Simulation summary

r2SCAN on r2SCAN+rVV10 geometries predicts that a free-standing (001) film of 6 cation layers cut from monoclinic (P21/c) ZrO2 (2×1 cell, bare, doped with 1 Be for Zr and 1 O vacancy per 54 Å² cell, dopants in the second cation layer) (remark: the same calculation in r2SCAN+rVV10 missed its lab check; the doped film is only metastable with the dopants in the middle) has a segregation energy from the film's middle (negative if favorable) of -0.668 eV per Be.